Relaxed structures from a DFT study of these cases:
- V on Si's site with added H near the interface of nitrided SiO2 on the polar faces of 4H-SiC
- V on Si's site near the interface of nitrided SiO2 on the polar faces of 4H-SiC

They can include metastable forms and reference structures, such as a clean host or a free molecule. Learned potentials proposed many of the starting structures, and made any amorphous part.

A periodic cell (C83H4N13O62Si121V, charge -1, net moment 1 μB), relaxed in r2SCAN:
284
Lattice="11.0972 0 0 -0.4268 11.089 0 -0.4669 -0.38 26.8402" pbc="T T T"
C 7.985 0.705 0.538
C 2.025 2.063 0.71
C 3.285 7.292 0.693
C 0.208 7.953 0.684
C 10.127 2.944 0.792
C 6.339 6.521 0.754
N 5.003 1.382 0.915
C 1.214 5.063 0.858
N 8.373 8.79 0.881
N 5.404 9.569 0.86
N 2.449 10.254 0.935
N 10.542 10.975 0.891
N 7.092 3.613 0.962
N 4.191 4.289 0.966
N 9.249 5.83 0.998
Si 9.728 1.139 1.307
Si 6.678 1.907 1.347
Si 5.026 7.858 1.283
Si 1.993 8.555 1.332
Si 10.045 9.293 1.295
Si 7.102 10.01 1.254
Si 1.575 0.327 1.36
Si 3.756 2.593 1.361
Si 0.762 3.337 1.423
Si 8.774 4.142 1.428
Si 5.84 4.782 1.434
Si 2.943 5.519 1.426
Si 8.047 7.081 1.403
Si 4.138 10.762 1.36
Si -0.159 6.255 1.464
C 1.577 0.382 3.243
C 9.682 1.139 3.206
C 6.708 1.861 3.233
C 4.992 7.777 3.195
C 1.992 8.501 3.224
C 10.124 9.243 3.204
C 7.128 10.033 3.179
C 4.142 10.737 3.243
C 3.712 2.596 3.252
C 0.744 3.339 3.285
C 8.829 4.094 3.29
C 5.854 4.834 3.296
C 2.881 5.568 3.289
C -0.12 6.292 3.311
C 7.978 7.062 3.274
Si 8.836 10.491 3.844
Si 6.277 0.145 3.876
Si 3.287 0.873 3.889
Si 0.299 1.609 3.882
Si 8.404 2.359 3.884
Si 5.426 3.095 3.896
Si 2.452 3.833 3.912
Si 10.545 4.566 3.919
Si 7.555 5.334 3.921
Si 4.581 6.067 3.907
Si 1.59 6.79 3.908
Si 9.688 7.542 3.904
Si 6.698 8.302 3.862
Si 3.71 9.01 3.865
Si 0.721 9.742 3.872
C 8.835 10.485 5.745
C 6.279 0.143 5.772
C 3.291 0.877 5.776
C 0.299 1.611 5.767
C 8.408 2.359 5.771
C 5.433 3.099 5.778
C 2.446 3.838 5.79
C 10.545 4.574 5.791
C 7.554 5.331 5.798
C 4.578 6.068 5.791
C 1.586 6.793 5.793
C 9.686 7.54 5.785
C 6.693 8.288 5.767
C 3.711 9.008 5.767
C 0.727 9.738 5.763
Si 1.582 0.373 6.396
Si 9.685 1.119 6.384
Si 6.706 1.866 6.414
Si 3.73 2.604 6.405
Si 0.732 3.341 6.403
Si 8.831 4.09 6.405
Si 5.85 4.829 6.423
Si 2.873 5.566 6.42
Si -0.13 6.307 6.41
Si 7.978 7.056 6.421
Si 4.992 7.789 6.423
Si 2.007 8.516 6.422
Si 10.116 9.26 6.407
Si 7.13 10.004 6.409
Si 4.145 10.735 6.408
C 1.586 0.37 8.269
C 9.681 1.119 8.252
C 6.705 1.869 8.3
C 3.739 2.608 8.271
C 0.729 3.345 8.272
C 8.823 4.097 8.274
C 5.845 4.828 8.309
C 2.875 5.565 8.296
C -0.135 6.313 8.281
C 7.98 7.053 8.31
C 4.991 7.784 8.312
C 2.006 8.514 8.312
C 10.118 9.263 8.29
C 7.13 10 8.3
C 4.148 10.734 8.295
Si -0.13 -0.095 8.912
Si 7.985 0.637 8.934
Si 4.994 1.371 8.938
Si 2.037 2.094 8.881
Si 10.092 2.846 8.864
Si 7.128 3.599 8.936
Si 1.159 5.098 8.897
Si 9.266 5.813 8.934
Si 4.14 4.326 8.954
Si 6.271 6.554 8.95
Si 3.284 7.283 8.971
Si 0.292 8.028 8.953
Si 8.419 8.78 8.956
Si 5.423 9.502 8.953
Si 2.444 10.238 8.95
C 2.047 2.133 10.696
C 10.079 2.854 10.712
C 10.882 -0.076 10.768
C 7.969 0.646 10.832
C 4.988 1.374 10.835
C 7.134 3.603 10.83
C 1.154 5.115 10.758
C 9.266 5.809 10.834
C 6.276 6.549 10.844
C 0.277 8.01 10.848
C 8.432 8.781 10.847
C 2.514 10.176 10.82
C 4.148 4.325 10.863
C 3.277 7.263 10.874
C 5.433 9.486 10.855
Si 0.738 3.332 11.153
Si 9.689 1.166 11.432
Si 6.688 1.881 11.445
Si 8.861 4.075 11.436
Si 7.992 7.06 11.444
Si 3.679 2.59 11.465
Si 5.861 4.827 11.48
Si 2.842 5.54 11.491
Si -0.124 6.287 11.487
Si 4.979 7.754 11.497
Si 1.968 8.522 11.51
Si 10.175 9.318 11.512
Si 7.137 9.998 11.462
Si 4.155 10.731 11.471
V 1.552 0.326 11.608
H 0.724 9.9 12.161
C 0.737 3.309 12.884
C 9.725 1.171 13.34
C 6.682 1.886 13.319
C 7.992 7.052 13.314
C 3.685 2.603 13.393
C 8.899 4.052 13.357
C 5.901 4.83 13.397
C 2.825 5.493 13.434
C -0.132 6.253 13.447
C 4.97 7.723 13.424
C 1.979 8.456 13.413
C 10.079 9.299 13.435
C 7.109 10.013 13.354
C 4.13 10.714 13.38
C 1.59 0.428 13.73
Si 0.361 1.835 13.949
Si 8.41 2.36 13.926
Si 2.212 3.733 13.897
Si -0.374 4.385 13.896
Si 7.656 5.326 13.93
Si 6.255 0.16 13.958
Si 5.419 3.127 13.993
Si 9.666 7.576 13.977
Si 6.698 8.264 13.978
Si 3.681 8.974 13.955
Si 8.805 10.55 13.959
Si 3.33 0.891 14.083
Si 4.55 5.963 14.055
Si 1.569 6.717 14.095
Si 0.713 9.74 14.089
C 0.72 3.339 15.207
H 6.712 8.258 15.461
O 8.405 2.203 15.572
O 7.94 5.433 15.553
O 3.494 8.923 15.586
O 8.575 10.744 15.602
N 6.331 0.415 15.709
O 3.688 0.983 15.7
O 4.558 5.687 15.704
N 9.506 7.739 15.699
N 5.405 3.116 15.763
N 1.633 6.753 15.885
N 0.736 9.373 15.865
Si 7.95 0.764 16.2
Si 5.11 1.482 16.322
H 0.699 3.326 16.296
Si 2.135 8.402 16.308
Si 8.986 6.286 16.447
Si 5.013 4.5 16.732
O 10.349 5.405 16.736
Si -0.615 8.731 16.728
Si 0.609 6.218 17.193
O 6.11 5.165 17.742
O 7.943 0.884 17.784
O 3.907 3.929 17.827
O 8.231 6.737 17.778
O 0.021 7.636 17.767
O 2.605 8.362 17.841
O 4.975 1.547 17.947
O 9.748 9.645 17.858
Si 6.874 6.34 18.537
O 1.162 5.619 18.628
O 5.967 7.677 18.693
O 0.294 0.624 18.817
Si 4.012 2.595 18.753
O 2.542 1.957 18.953
Si 10.012 10.454 19.221
Si 7.633 0.391 19.278
O 6.043 10.341 19.328
Si 2.479 8.824 19.363
O 2.08 10.391 19.369
Si 1.737 0.714 19.552
Si 5.546 8.837 19.741
O 9.016 -0.225 19.806
O 7.421 5.811 19.96
Si 0.682 6.361 20.026
O 3.959 8.772 20.008
O 7.403 1.733 20.15
O 10.138 6.212 20.131
O 1.444 7.815 20.116
O 4.61 2.837 20.23
O -0.378 9.796 20.567
Si 8.8 5.521 20.759
O 8.922 3.892 20.873
O 6.242 8.445 21.143
O 1.429 0.851 21.155
Si 7.914 2.708 21.348
O 1.184 5.632 21.396
Si 5.12 2.624 21.743
Si 0.214 10.67 21.821
O 6.544 3.383 21.917
O 5.425 1.076 22.145
O 8.573 6.136 22.229
O 7.601 10.423 22.166
O 8.649 1.836 22.504
Si 6.607 9.205 22.503
O 10.532 0.053 22.768
O 3.981 3.123 22.761
O 1.263 9.904 22.795
Si 8.976 0.329 23.002
Si 1.286 5.779 22.995
O 5.306 9.811 23.238
O 2.339 6.922 23.437
Si 5.278 0.239 23.524
Si 7.726 6.61 23.497
O 7.33 8.163 23.46
O 1.825 4.375 23.562
O 6.393 5.704 23.664
O -0.105 6.13 23.73
O 3.719 0.226 23.869
Si 3.181 3.664 24.044
Si 2.034 10.359 24.153
O 8.63 0.011 24.57
O 4.584 7.321 24.675
O 6.145 0.867 24.762
O 4.197 4.684 24.784
Si 5.292 5.867 24.826
O 8.63 6.535 24.814
Si 2.987 7.524 24.782
O 2.57 9.059 24.925
O 1.501 0.133 25.117
O 2.648 2.531 25.068
Si 10.122 6.052 25.094
O -0.055 2.16 25.201
O 8.268 2.368 25.34
Si 7.602 0.865 25.509
O 9.979 4.468 25.451
Si 1.42 1.653 25.68
Si 9.732 2.911 25.817
O 2.53 6.703 26.113
O -0.288 7.149 26.111
O 6.128 5.878 26.201
H 0.794 4.69 26.608

A periodic cell (C83H4N13O62Si121V, charge -3, net moment 1 μB), relaxed in r2SCAN:
284
Lattice="11.0972 0 0 -0.4268 11.089 0 -0.4669 -0.38 26.8402" pbc="T T T"
C 7.983 0.695 0.54
C 2.012 2.055 0.718
C 3.279 7.287 0.702
C 0.2 7.945 0.693
C 10.117 2.942 0.799
C 6.332 6.514 0.763
N 4.991 1.384 0.907
C 1.21 5.053 0.86
N 8.363 8.788 0.889
N 5.395 9.556 0.855
N 2.445 10.247 0.937
N 10.538 10.965 0.894
N 7.08 3.602 0.965
N 4.183 4.286 0.968
N 9.244 5.824 0.995
Si 9.72 1.136 1.309
Si 5.019 7.851 1.288
Si 1.988 8.549 1.341
Si 10.037 9.286 1.305
Si 7.084 10.019 1.268
Si 1.567 0.316 1.373
Si 6.673 1.882 1.362
Si 3.749 2.587 1.364
Si 0.75 3.332 1.432
Si 8.765 4.131 1.44
Si 5.835 4.777 1.441
Si 2.937 5.517 1.434
Si 8.042 7.078 1.41
Si 4.149 10.76 1.374
Si -0.166 6.243 1.473
C 1.572 0.377 3.249
C 9.676 1.129 3.211
C 6.703 1.858 3.243
C 4.988 7.774 3.202
C 1.988 8.494 3.231
C 10.12 9.236 3.209
C 7.124 10.027 3.188
C 3.707 2.589 3.254
C 0.739 3.332 3.292
C 8.823 4.087 3.297
C 5.847 4.83 3.299
C 2.874 5.562 3.294
C -0.129 6.289 3.316
C 7.97 7.053 3.278
C 4.137 10.733 3.251
Si 6.272 0.141 3.868
Si 3.282 0.865 3.893
Si 0.294 1.598 3.886
Si 8.398 2.354 3.884
Si 5.426 3.091 3.899
Si 2.45 3.827 3.915
Si 10.536 4.563 3.916
Si 7.549 5.325 3.921
Si 4.577 6.061 3.908
Si 1.583 6.784 3.905
Si 9.679 7.538 3.907
Si 6.7 8.298 3.868
Si 3.704 9.01 3.868
Si 0.717 9.738 3.875
Si 8.833 10.48 3.852
C 6.278 0.137 5.774
C 3.291 0.871 5.782
C 0.299 1.605 5.772
C 8.412 2.35 5.776
C 5.434 3.093 5.781
C 2.446 3.832 5.791
C 10.542 4.571 5.79
C 7.553 5.324 5.801
C 4.577 6.063 5.795
C 1.585 6.784 5.792
C 9.685 7.534 5.789
C 6.693 8.282 5.774
C 3.71 9.001 5.772
C 0.726 9.733 5.768
C 8.836 10.48 5.754
Si 1.581 0.368 6.408
Si 9.689 1.111 6.397
Si 6.708 1.858 6.415
Si 3.731 2.598 6.408
Si 0.728 3.337 6.399
Si 8.83 4.083 6.405
Si 5.848 4.822 6.426
Si 2.872 5.558 6.423
Si -0.131 6.302 6.411
Si 7.976 7.05 6.422
Si 4.991 7.785 6.427
Si 2.004 8.507 6.421
Si 10.116 9.256 6.414
Si 7.128 10 6.413
Si 4.144 10.729 6.416
C 1.584 0.364 8.28
C 9.685 1.11 8.265
C 6.705 1.863 8.3
C 3.742 2.603 8.269
C 0.722 3.346 8.261
C 8.823 4.091 8.277
C 5.844 4.821 8.313
C 2.875 5.555 8.3
C -0.138 6.309 8.286
C 7.977 7.046 8.312
C 4.989 7.779 8.318
C 2.001 8.5 8.304
C 10.117 9.256 8.295
C 7.127 9.995 8.307
C 4.143 10.726 8.302
Si 7.986 0.633 8.943
Si 4.994 1.365 8.945
Si 2.032 2.101 8.872
Si 10.094 2.838 8.867
Si 7.127 3.591 8.938
Si 1.156 5.091 8.898
Si 9.263 5.806 8.933
Si -0.125 -0.106 8.955
Si 4.141 4.314 8.97
Si 6.268 6.546 8.953
Si 3.281 7.276 8.967
Si 0.291 8.027 8.952
Si 8.415 8.775 8.951
Si 5.417 9.502 8.97
Si 2.434 10.22 8.966
C 2.061 2.221 10.664
C 10.081 2.844 10.716
C 10.889 -0.119 10.796
C 7.97 0.645 10.839
C 5.004 1.37 10.83
C 7.136 3.599 10.834
C 1.15 5.126 10.762
C 9.266 5.803 10.835
C 6.275 6.543 10.848
C 8.413 8.765 10.846
C 2.493 10.125 10.812
C 4.159 4.316 10.875
C 3.281 7.247 10.875
C 0.276 8.023 10.862
C 5.425 9.491 10.867
Si 0.735 3.343 11.153
Si 9.714 1.132 11.427
Si 6.687 1.871 11.445
Si 8.863 4.063 11.433
Si 7.985 7.048 11.44
Si 3.665 2.545 11.498
Si 5.857 4.82 11.478
Si 2.852 5.522 11.487
Si -0.125 6.292 11.482
Si 4.984 7.761 11.493
Si 1.989 8.495 11.488
Si 10.124 9.305 11.473
Si 7.122 10.001 11.458
Si 4.089 10.743 11.495
V 1.647 0.453 11.638
H 3.175 0.876 12.188
C 0.745 3.294 12.89
C 9.724 1.173 13.339
C 6.681 1.883 13.327
C 8.002 7.055 13.315
C 3.701 2.659 13.447
C 8.901 4.052 13.358
C 5.911 4.834 13.401
C 2.821 5.51 13.432
C -0.132 6.253 13.442
C 4.972 7.717 13.426
C 1.964 8.494 13.405
C 10.124 9.308 13.412
C 7.129 10.008 13.357
C 4.163 10.687 13.415
C 1.552 0.421 13.828
Si 8.412 2.355 13.92
Si 2.215 3.743 13.909
Si -0.37 4.379 13.89
Si 7.661 5.328 13.922
Si 8.826 10.555 13.946
Si 6.267 0.148 13.963
Si 3.319 0.889 14.02
Si 0.36 1.824 13.976
Si 5.426 3.136 14.006
Si 4.552 5.96 14.049
Si 9.681 7.583 13.96
Si 6.701 8.265 13.972
Si 3.689 8.978 13.956
Si 1.562 6.729 14.076
Si 0.717 9.763 14.152
C 0.711 3.365 15.213
H 6.718 8.253 15.457
O 8.423 2.2 15.574
O 7.929 5.437 15.554
O 3.495 8.878 15.591
O 8.603 10.737 15.601
N 6.356 0.404 15.72
O 3.715 0.984 15.675
O 4.556 5.675 15.706
N 9.513 7.741 15.692
N 5.447 3.111 15.784
N 1.617 6.738 15.885
N 0.742 9.355 15.903
Si 7.973 0.758 16.19
Si 5.12 1.469 16.307
H 0.685 3.371 16.303
Si 2.139 8.371 16.314
Si 8.974 6.294 16.436
Si 5.02 4.488 16.727
Si -0.617 8.717 16.74
O 10.324 5.403 16.757
Si 0.596 6.205 17.189
O 7.98 0.872 17.782
O 3.914 3.918 17.83
O 6.1 5.171 17.752
O 8.216 6.758 17.767
O 0.012 7.62 17.784
O 4.984 1.529 17.943
O 2.612 8.322 17.85
O 9.741 9.627 17.874
Si 6.865 6.35 18.528
O 1.151 5.607 18.63
Si 4.015 2.574 18.736
O 5.952 7.682 18.696
O 0.277 0.621 18.821
O 2.539 1.94 18.933
Si 10.002 10.445 19.228
Si 7.635 0.389 19.266
O 6.039 10.344 19.322
O 2.06 10.374 19.346
Si 2.473 8.811 19.359
Si 1.731 0.704 19.536
Si 5.539 8.845 19.741
O 9.007 -0.237 19.819
O 7.417 5.825 19.953
Si 0.672 6.355 20.024
O 3.951 8.785 20.015
O 7.4 1.732 20.137
O 10.127 6.213 20.131
O 1.441 7.807 20.122
O 4.592 2.809 20.227
O -0.381 9.794 20.575
Si 8.788 5.523 20.757
O 8.906 3.892 20.864
O 1.436 0.846 21.142
O 6.238 8.454 21.14
Si 7.899 2.706 21.34
O 1.166 5.628 21.397
Si 5.105 2.611 21.74
Si 0.213 10.677 21.823
O 6.527 3.381 21.9
O 5.428 1.069 22.149
O 8.559 6.129 22.228
O 7.605 10.417 22.171
O 8.634 1.835 22.495
Si 6.607 9.203 22.507
O 10.529 0.073 22.757
O 3.966 3.11 22.755
O 1.261 9.913 22.795
Si 8.97 0.333 23.01
Si 1.267 5.776 23
O 5.304 9.808 23.238
O 2.311 6.927 23.438
Si 5.283 0.238 23.535
O 1.819 4.372 23.55
Si 7.717 6.596 23.504
O 7.324 8.151 23.455
O 6.385 5.691 23.664
O -0.126 6.117 23.729
O 3.72 0.228 23.864
Si 3.167 3.654 24.045
Si 2.034 10.364 24.159
O 8.629 0.007 24.57
O 4.569 7.307 24.632
O 6.155 0.861 24.761
O 4.189 4.673 24.77
Si 5.281 5.86 24.828
O 8.623 6.525 24.815
Si 2.977 7.519 24.783
O 2.576 9.06 24.911
O 1.496 0.134 25.111
O 2.629 2.523 25.059
Si 10.114 6.041 25.11
O -0.066 2.149 25.199
O 8.268 2.361 25.332
O 9.972 4.455 25.441
Si 7.61 0.857 25.535
Si 1.406 1.648 25.699
Si 9.727 2.901 25.835
O 2.528 6.703 26.11
O -0.294 7.142 26.11
O 6.107 5.886 26.198
H 0.792 4.679 26.611

A periodic cell (C83H4N13O62Si121V, charge -2), relaxed in r2SCAN:
284
Lattice="11.0972 0 0 -0.4268 11.089 0 -0.4669 -0.38 26.8402" pbc="T T T"
C 7.981 0.699 0.541
C 2.019 2.057 0.713
C 3.281 7.286 0.697
C 0.202 7.947 0.688
C 10.121 2.938 0.795
C 6.333 6.515 0.758
N 4.998 1.376 0.915
C 1.209 5.056 0.859
N 8.367 8.784 0.883
N 5.398 9.562 0.861
N 2.443 10.247 0.936
N 10.537 10.967 0.892
N 7.085 3.607 0.963
N 4.186 4.283 0.966
N 9.244 5.824 0.998
Si 9.723 1.133 1.313
Si 5.021 7.851 1.29
Si 1.988 8.549 1.338
Si 10.038 9.287 1.301
Si 7.095 10.005 1.262
Si 1.569 0.321 1.367
Si 6.674 1.899 1.354
Si 3.752 2.586 1.366
Si 0.756 3.331 1.429
Si 8.768 4.134 1.434
Si 5.834 4.776 1.439
Si 2.938 5.513 1.431
Si 8.042 7.075 1.409
Si 4.134 10.756 1.368
Si -0.164 6.248 1.469
C 1.571 0.376 3.246
C 9.676 1.131 3.209
C 6.703 1.855 3.237
C 4.987 7.772 3.2
C 1.987 8.494 3.227
C 10.119 9.237 3.206
C 7.122 10.027 3.183
C 4.137 10.731 3.247
C 3.706 2.589 3.254
C 0.738 3.333 3.288
C 8.823 4.087 3.293
C 5.848 4.828 3.298
C 2.876 5.562 3.291
C -0.126 6.287 3.312
C 7.972 7.055 3.276
Si 6.271 0.139 3.881
Si 3.281 0.866 3.895
Si 0.293 1.601 3.887
Si 8.4 2.352 3.89
Si 5.422 3.089 3.901
Si 2.448 3.827 3.915
Si 10.538 4.562 3.921
Si 7.549 5.327 3.926
Si 4.576 6.061 3.912
Si 1.584 6.783 3.91
Si 9.683 7.536 3.909
Si 6.693 8.297 3.867
Si 3.703 9.006 3.871
Si 0.716 9.736 3.878
Si 8.831 10.485 3.851
C 6.273 0.136 5.776
C 3.286 0.87 5.78
C 0.295 1.605 5.769
C 8.407 2.351 5.774
C 5.43 3.093 5.779
C 2.442 3.832 5.79
C 10.538 4.571 5.789
C 7.549 5.324 5.8
C 4.573 6.062 5.794
C 1.581 6.784 5.792
C 9.681 7.534 5.787
C 6.689 8.282 5.771
C 3.706 9.001 5.771
C 0.722 9.732 5.766
C 8.831 10.478 5.75
Si 1.577 0.367 6.406
Si 9.685 1.111 6.398
Si 6.703 1.859 6.419
Si 3.727 2.598 6.41
Si 0.724 3.337 6.401
Si 8.826 4.083 6.409
Si 5.845 4.822 6.43
Si 2.869 5.558 6.425
Si -0.135 6.302 6.414
Si 7.973 7.05 6.425
Si 4.987 7.784 6.429
Si 2 8.507 6.425
Si 10.113 9.255 6.416
Si 7.124 9.999 6.416
Si 4.137 10.728 6.421
C 1.58 0.364 8.275
C 9.682 1.108 8.264
C 6.702 1.863 8.299
C 3.737 2.603 8.27
C 0.719 3.346 8.261
C 8.819 4.09 8.276
C 5.84 4.821 8.312
C 2.872 5.556 8.299
C -0.141 6.309 8.285
C 7.974 7.047 8.311
C 4.986 7.779 8.316
C 1.998 8.501 8.306
C 10.114 9.256 8.294
C 7.123 9.995 8.304
C 4.137 10.726 8.305
Si 7.983 0.632 8.945
Si 4.992 1.365 8.947
Si 2.027 2.097 8.866
Si 10.089 2.837 8.868
Si 7.124 3.591 8.941
Si 1.154 5.092 8.898
Si 9.26 5.806 8.936
Si -0.126 -0.107 8.955
Si 4.137 4.315 8.972
Si 6.265 6.547 8.955
Si 3.278 7.276 8.969
Si 0.287 8.026 8.955
Si 8.412 8.775 8.953
Si 5.414 9.5 8.971
Si 2.426 10.223 8.966
C 2.049 2.202 10.666
C 10.077 2.843 10.715
C -0.176 -0.109 10.803
C 7.974 0.643 10.837
C 5.005 1.371 10.828
C 7.133 3.599 10.833
C 1.148 5.124 10.76
C 9.264 5.803 10.835
C 6.272 6.544 10.846
C 8.414 8.771 10.844
C 2.467 10.142 10.823
C 4.152 4.314 10.874
C 3.278 7.251 10.873
C 0.271 8.021 10.862
C 5.418 9.492 10.865
Si 0.725 3.347 11.153
Si 9.719 1.13 11.432
Si 6.689 1.871 11.447
Si 8.86 4.063 11.435
Si 7.985 7.05 11.442
Si 3.668 2.541 11.505
Si 5.854 4.819 11.481
Si 2.849 5.524 11.491
Si -0.129 6.291 11.486
Si 4.982 7.761 11.496
Si 1.981 8.493 11.493
Si 10.127 9.309 11.477
Si 7.12 10.002 11.46
Si 4.088 10.747 11.498
V 1.666 0.479 11.63
H 3.182 0.885 12.168
C 0.747 3.291 12.887
C 9.722 1.169 13.337
C 6.682 1.883 13.326
C 8.001 7.055 13.313
C 3.701 2.655 13.447
C 8.901 4.05 13.357
C 5.91 4.834 13.4
C 2.82 5.508 13.431
C -0.133 6.25 13.442
C 4.97 7.717 13.425
C 1.963 8.491 13.401
C 10.122 9.308 13.408
C 7.126 10.007 13.356
C 4.16 10.69 13.411
C 1.562 0.415 13.785
Si 8.411 2.353 13.922
Si 2.215 3.741 13.91
Si -0.37 4.375 13.892
Si 7.661 5.327 13.923
Si 8.823 10.553 13.947
Si 6.267 0.149 13.965
Si 3.324 0.889 14.033
Si 0.357 1.818 13.966
Si 5.428 3.136 14.009
Si 9.68 7.582 13.961
Si 6.7 8.264 13.973
Si 3.687 8.978 13.954
Si 4.551 5.96 14.051
Si 1.562 6.728 14.079
Si 0.715 9.757 14.145
C 0.716 3.354 15.209
H 6.716 8.252 15.458
O 8.422 2.197 15.573
O 7.933 5.438 15.552
O 3.493 8.885 15.587
O 8.599 10.734 15.599
N 6.354 0.405 15.719
O 3.711 0.983 15.68
O 4.555 5.673 15.705
N 9.512 7.744 15.69
N 5.445 3.111 15.784
N 1.619 6.744 15.881
N 0.742 9.363 15.895
Si 7.971 0.756 16.193
Si 5.119 1.47 16.312
H 0.691 3.356 16.298
Si 2.138 8.378 16.314
Si 8.978 6.294 16.436
Si 5.02 4.489 16.73
O 10.331 5.406 16.746
Si -0.618 8.723 16.737
Si 0.599 6.209 17.187
O 6.104 5.171 17.749
O 7.977 0.871 17.784
O 3.914 3.919 17.83
O 8.222 6.755 17.768
O 0.015 7.625 17.777
O 2.611 8.332 17.848
O 4.982 1.53 17.946
O 9.743 9.633 17.87
Si 6.87 6.348 18.529
O 1.155 5.61 18.626
Si 4.015 2.577 18.741
O 5.959 7.682 18.695
O 0.281 0.622 18.826
O 2.541 1.944 18.945
Si 10.005 10.447 19.228
Si 7.637 0.388 19.27
O 6.041 10.344 19.327
Si 2.476 8.813 19.361
O 2.065 10.377 19.354
Si 1.734 0.706 19.543
Si 5.541 8.843 19.741
O 9.01 -0.236 19.821
O 7.421 5.822 19.954
Si 0.678 6.355 20.021
O 3.954 8.781 20.015
O 7.404 1.731 20.142
O 10.134 6.212 20.132
O 1.444 7.807 20.121
O 4.601 2.817 20.228
O -0.381 9.79 20.574
Si 8.794 5.522 20.755
O 8.913 3.892 20.869
O 6.238 8.45 21.142
O 1.436 0.842 21.151
Si 7.907 2.706 21.342
O 1.175 5.626 21.394
Si 5.113 2.613 21.738
Si 0.213 10.669 21.823
O 6.535 3.378 21.909
O 5.425 1.068 22.147
O 8.566 6.131 22.228
O 7.6 10.42 22.174
O 8.642 1.836 22.5
Si 6.605 9.202 22.506
O 10.531 0.062 22.765
O 3.975 3.112 22.759
O 1.259 9.903 22.799
Si 8.974 0.331 23.006
Si 1.277 5.774 22.994
O 5.304 9.805 23.243
O 2.325 6.92 23.438
Si 5.277 0.235 23.529
Si 7.721 6.602 23.498
O 7.325 8.155 23.459
O 1.822 4.37 23.556
O 6.389 5.695 23.664
O -0.114 6.12 23.73
O 3.717 0.223 23.869
Si 3.175 3.656 24.043
Si 2.031 10.357 24.157
O 8.63 0.011 24.573
O 4.576 7.312 24.658
O 6.146 0.862 24.763
O 4.192 4.675 24.778
Si 5.286 5.86 24.826
O 8.626 6.529 24.814
Si 2.981 7.518 24.783
O 2.57 9.056 24.922
O 1.497 0.13 25.117
O 2.639 2.525 25.064
Si 10.117 6.045 25.1
O -0.062 2.154 25.201
O 8.265 2.364 25.339
O 9.974 4.46 25.448
Si 7.602 0.86 25.52
Si 1.413 1.648 25.688
Si 9.728 2.905 25.825
O 2.529 6.698 26.112
O -0.292 7.144 26.111
O 6.116 5.878 26.201
H 0.79 4.682 26.61
